First-principles data

[HSE06 hybrid DFT] gallium nitride (GaN), (Be_Ga–Ca_Ga) defect complex, charge -1, spin 1/2, about C1 symmetry, nucleus: Ga with 4 N at 1.91 to 1.98 Å, 1.98 Å from the atom with the most spin: CQ(⁶⁹Ga) = 16.2 MHz, asymmetry parameter of the electric-field-gradient (EFG) tensor = 0.80, Voronoi atomic spin population ρ = -0.005 electrons, Ns↑ − Ns↓ in the atom's PAW sphere = -0.005 electrons, spin-up minus spin-down p occupation in the atom's PAW sphere = -0.011 electrons, integrated d spin density inside the atomic PAW sphere = 0.008 electrons
[HISS] hexagonal La2O3, Fe_La, net spin 5 μB at charge 0 and 4 μB at charge -1 (remark: one vibration describes it poorly; such values missed their lab check): HR factor, q = 0, starting at the q = -1 geometry = 36, effective phonon energy at charge 0, 0/-1 configuration coordinate = 53 meV, HR factor, q = -1, starting at the q = 0 geometry = 50, effective phonon energy at charge -1, 0/-1 configuration coordinate = 23 meV
[r²SCAN+rVV10] borophosphosilicate glass (BPSG) with 3 B and 2 P atoms per 14 Si atoms (Si28B6P4O75 cell), reaction B-O + HBr → B-Br + H-O of one molecule with one B-O bond, at one 1.35 Å bond picked for a low product, with the attacked B bonded to 3 O, and the leaving O to 1 B and 1 Si at an angle of 134° to the bond (remark: this method missed its lab check on reaction energies; the glass is a bond-switching model; the attacked bond doesn't fully break): Gibbs energy of reaction ΔrG (25 °C, all partial pressures 1 bar) = 0.22 eV, Gibbs energy of reaction ΔrG (400 °C, all partial pressures 1 bar) = 0.85 eV, Gibbs energy of reaction ΔrG (900 °C, all partial pressures 1 bar) = 1.65 eV
[r²SCAN on HSE06 geometries] zinc oxide (ZnO), (Ag_Zn–V_O) defect complex, charge 0, spin 1/2, about Cs symmetry, nucleus: O with 4 Zn at 1.94 to 1.99 Å, 3.5 Å from the atom with the most spin, mean of 2 alike (remark: this charge is never the stable one): ¹⁷O quadrupole coupling constant = -0.79 MHz, Voronoi atomic spin population ρ = 0.029 electrons
[r2SCAN meta-GGA] Mn substituting for Co at the Σ9 (221)[1-10] symmetric tilt grain boundary of fluorite CoSi2, 2.36 solute atoms per nm² (remark: a lower, rearranged form isn't counted; the functionals differ on the solute's moment): Mn impurity moment = 1.99 Bohr magnetons
[RPBE] near-interface Si dangling bond with one Ge and two Si back-bonds at SiO2-covered Si0.75Ge0.25(110) strained to Si, 0.8 Å into the Si0.75Ge0.25 from interface 2, total charge 0, reaction: Si• + H2 → Si-H + H (remark: one path at one site in one model; the same calculation in HSE06 missed its lab check): E(separated products) − E(separated reactants) = 1.47 eV
[r²SCAN molecular dynamics] α-cristobalite SiO2(101) at a coverage of 4.9 Cl/nm², one impact of a neutral 25 eV Ar atom, incident along the normal, aimed at a point 0.1 Å from the highest Si atom, on a line that passes 0.79 Å from Cl 1.9 Å above the top and 0.10 Å from Si at the top, slab at 0 K (remark: not checked against measurements; one trajectory, not a mean): reflected Ar kinetic energy = 0.60 eV, energy ratio E1/E0 of the scattered Ar projectile = 2.4 %, outgoing angle of the reflected argon atom with respect to the surface normal = 18 degrees, scattering angle of reflected Ar relative to the incident direction = 162 degrees
[r²SCAN molecular dynamics] clean Si(100)-p(2×2) (buckled dimers) + 6.8 HBr/nm², recoil ejection of SiBr3(SiH) from the surface, kick along the outward normal to the group SiBr3(SiH) as a whole, which has 2 Si-Si bonds to the surface and whose Si lies 3.10 Å below the highest atom, 1.18 nm² cell at 0 K, one trajectory after a recoil of 7.341 eV: instantaneous restoring force experienced by the SiBr3(SiH) moiety at time 24.99 fs = 2.58 eV/Å, instantaneous restoring force experienced by the SiBr3(SiH) moiety at time 49.19 fs = 2.83 eV/Å, instantaneous restoring force experienced by the SiBr3(SiH) moiety at time 79.99 fs = 3.06 eV/Å, instantaneous restoring force experienced by the SiBr3(SiH) moiety at time 115.19 fs = 3.29 eV/Å, instantaneous restoring force experienced by the SiBr3(SiH) moiety at time 172.39 fs = 2.62 eV/Å, instantaneous restoring force experienced by the SiBr3(SiH) moiety at time 293.39 fs = 0.16 eV/Å